## HgTe, (110) film, about 12 Å thick
DFT-PBE results
ionisation energy: 4.8 eV

## ordered Ca$_{0.5}$Sr$_{0.5}$F$_2$ [R$\bar{3}$m], (11$\bar{2}$0) surface plane, 5.9 Å thin film
PBE+D3(BJ) results
ionisation energy: 5.9 eV